Ir2Al9 (space group P2_1/c, monoclinic); LDA; mean density of states in a window of roughly ±0.4 eV centred on EF 0.230 states/eV per atom